When ZrRuCoGe (P4_2/mmc, No. 131) is calculated with PBEsol+DMFT, the maximum long-time d-shell magnetic moment in the paramagnetic phase is 0.628 Bohr magnetons, the maximum instantaneous local moment of a d shell is 1.482 Bohr magnetons and the m*/m_band is 2.015.
When RbCrTeO6 (P312) is calculated with PBEsol+DMFT, the maximum long-time d-shell magnetic moment in the paramagnetic phase is 1.017 Bohr magnetons, the maximum instantaneous local moment of a d shell is 1.849 Bohr magnetons and the m*/m_band is 3.077.
When FeRu2Ga (Fm-3m, No. 225) (external pressure of 6 GPa) is calculated with PBEsol+DMFT, the maximum long-time d-shell magnetic moment in the paramagnetic phase is 2.526 Bohr magnetons and the maximum instantaneous local moment of a d shell is 2.771 Bohr magnetons.
When Zn3V2O8 (R-3m, No. 166) ((0001) plane strained biaxially by -2%) is calculated with PBEsol+DMFT, the maximum long-time d-shell magnetic moment in the paramagnetic phase is 0.000 Bohr magnetons and the maximum instantaneous local moment of a d shell is 1.480 Bohr magnetons.